Computed values

[DFT-PBE] ZnPdEr (P-62m): mean atomic volume = 19.4 Å3/atom
[r²SCAN+U] Cs5Co2O9 (P1): mean atomic volume = 22.6 Å3/atom